First-principles data

Compound, Symmetry, Method, Remark, Energy of mixing from V3Pt and Ta3Pt in the Pm-3n structure [meV/atom]
Ta3V3Pt2, R32, SCAN+rVV10, doubtful: it includes the strain energy of another functional's geometry, 17.44